First-principles data

crystal; symmetry; theory; states at the Fermi level [per eV per atom]
Cu5Zn4; I4/mmm; r²SCAN; 0.26